r2SCAN predicts that Y15CoSe16S16 [P1] has a shear modulus G of 23 GPa and a Young's modulus E of 59 GPa.

r2SCAN predicts that Ti5C4O [R-3m] has a shear modulus G of 171 GPa and a Young's modulus E of 417 GPa.

r2SCAN+rVV10 gives Hg8Cd3MnTe12 [P1] a shear modulus G of 13 GPa and a Young's modulus E of 36 GPa.

r2SCAN predicts that Fe3GaSi2 [P4/mmm] has a shear modulus G of 145 GPa and a Young's modulus E of 365 GPa.

r2SCAN predicts that CuMg2GaSe4 [I-4] has a shear modulus G of 23 GPa and a Young's modulus E of 60 GPa.

r2SCAN gives NaLiZnP2O7 [P21/c] a shear modulus G of 27 GPa and a Young's modulus E of 69 GPa.

r2SCAN+rVV10 gives MnPt2Al4 [R-3m] a shear modulus G of 75 GPa and a Young's modulus E of 192 GPa.

r2SCAN+rVV10 gives Sr3Ga2O6 [P21] a shear modulus G of 32 GPa and a Young's modulus E of 83 GPa.

r2SCAN gives ordered Mg0.25Zn0.75S [I-42m] a shear modulus G of 31 GPa and a Young's modulus E of 80 GPa.

r2SCAN gives TiTa4Re11 [Pm-3m] a shear modulus G of 153 GPa and a Young's modulus E of 395 GPa.

r2SCAN+U gives Mn2GaSbO6 [R3] a shear modulus G of 61 GPa and a Young's modulus E of 163 GPa.

r2SCAN gives Ta4GaB [P4/nbm] a shear modulus G of 155 GPa and a Young's modulus E of 380 GPa.

r2SCAN+rVV10 gives ordered MgSe0.8S0.2 [Immm] a shear modulus G of 50 GPa and a Young's modulus E of 121 GPa.

LDA predicts that PbGe7 [P-43m] has a shear modulus G of 37 GPa and a Young's modulus E of 93 GPa.

r2SCAN+rVV10 gives SnSb4Se4 [P-3m1] a shear modulus G of 22 GPa and a Young's modulus E of 55 GPa.

r2SCAN gives Pt2CuIn [P4/mmm] a shear modulus G of 68 GPa and a Young's modulus E of 182 GPa.